Compound & Space group & Theory & Electronic dielectric constant & Refractive index & Δn & sub-gap reflectivity R & Electronic polarizability [Å³ per formula unit] \\
\hline
rhombohedral CoAl2Cr3S8 & #160 & HSE06 hybrid DFT & 8.48 & 2.91 & 0.000 & 0.239 & 41.9 \\